First-principles data

Task: estimate the DFT-r2SCAN result for Sc5Rh2Cd5 (F-43m) (ISPIN = 1).
Answer: density 6.55 g/cm³, cohesive energy 3.51 eV/atom and states at Fermi level 0.684 per eV per atom

Task: estimate the DFT-PBE result for NdLuO3 (Pnma).
Answer: density 8.38 g/cm³ and energy above competing phases 25 meV/atom

Q: What does r2SCAN+rVV10 give for LiGaS2 (I-42d)?
A: The density is 2.96 g/cm³ and the energy above competing phases is -97 meV/atom.
Experimentally, LiGaS2 (Pna21) has a density of 2.94 g/cm³ (calculated X-ray density).

Task: estimate the DFT-r2SCAN result for Li6TbCd (P4/nmm).
Answer: density 2.95 g/cm³, energy above competing phases 21 meV/atom and states at Fermi level 0.50 per eV per atom

Q: What does r2SCAN+U give for Ca2NiTeO6 (P2_1/c)?
A: The density is 5.18 g/cm³ and the energy above competing phases is -15 meV/atom.

Task: estimate the r2SCAN+U result for CdMnO2 (R-3m).
Answer: density 6.90 g/cm³

Q: What does DFT-r2SCAN give for cubic perovskite NaBeF3?
A: The density is 3.41 g/cm³, the energy above competing phases is 174 meV/atom and the cohesive energy is 4.66 eV/atom.

Q: What does r2SCAN+rVV10 give for Sc2ZrAs2Se2 (C2/m)?
A: The density is 5.04 g/cm³, the cohesive energy is 5.25 eV/atom and the states at Fermi level is 0.208 per eV per atom.

Task: estimate the DFT-r2SCAN result for LuHfTaO6 (Imm2).
Answer: density 10.73 g/cm³, energy above competing phases 162 meV/atom and cohesive energy 7.42 eV/atom

Q: What does r2SCAN+U give for BeMnF3 (Pm-3m)?
A: The density is 3.90 g/cm³ and the energy above competing phases is 781 meV/atom.

Q: What does DFT-r2SCAN give for Ti2NiC2 (I4/mmm)?
A: The density is 5.51 g/cm³, the cohesive energy is 6.56 eV/atom and the states at Fermi level is 0.33 per eV per atom.

Task: estimate the DFT-r2SCAN result for BaMn2As2O (P4/mmm).
Answer: density 6.03 g/cm³, energy above competing phases 82 meV/atom, cohesive energy 4.10 eV/atom and states at Fermi level 0.31 per eV per atom

Task: estimate the r2SCAN+U result for Na3CoAl2O6 (P-3m1).
Answer: density 4.11 g/cm³ and energy above competing phases 19 meV/atom

Q: What does r2SCAN+U give for KNaCoO3 (C2/c)?
A: The density is 3.52 g/cm³.

Task: estimate the DFT-PBE result for VCoSi (Pnma).
Answer: density 6.34 g/cm³, energy above competing phases -90 meV/atom, cohesive energy 5.59 eV/atom and states at Fermi level 0.37 per eV per atom

Task: estimate the DFT-r2SCAN result for NaLa2Cu3P3 (P63/mcm).
Answer: density 5.51 g/cm³, energy above competing phases 50 meV/atom, cohesive energy 4.33 eV/atom and states at Fermi level 0.51 per eV per atom

Task: estimate the DFT-r2SCAN result for KLaMg4As4 (C2/c).
Answer: density 3.81 g/cm³ and cohesive energy 3.35 eV/atom

Q: What does DFT-r2SCAN give for CaAgBi (P6_3mc)?
A: The density is 7.42 g/cm³, the energy above competing phases is -26 meV/atom and the cohesive energy is 3.06 eV/atom.

Task: estimate the r2SCAN+rVV10 result for HfTiN2Cl2 (Pmm2).
Answer: density 5.03 g/cm³, energy above competing phases 49 meV/atom and cohesive energy 5.96 eV/atom

Q: What does r2SCAN+rVV10 give for LiInGeSe4 (I-4)?
A: The density is 4.53 g/cm³, the energy above competing phases is 9 meV/atom and the cohesive energy is 3.44 eV/atom.

Task: estimate the r2SCAN+U result for Li3V2Si2O10 (Cm).
Answer: density 3.13 g/cm³ and energy above competing phases 44 meV/atom

Task: estimate the DFT-r2SCAN result for CaPd2 (P63/mmc).
Answer: density 7.44 g/cm³, cohesive energy 4.12 eV/atom and states at Fermi level 0.31 per eV per atom

Task: estimate the r2SCAN+rVV10 result for CsSnBSe3 (R3).
Answer: density 4.43 g/cm³, energy above competing phases 259 meV/atom and cohesive energy 3.59 eV/atom

Q: What does DFT-PBEsol give for ZnPd(CN)2 (Cmcm)?
A: The density is 3.91 g/cm³ and the states at Fermi level is 0.08 per eV per atom.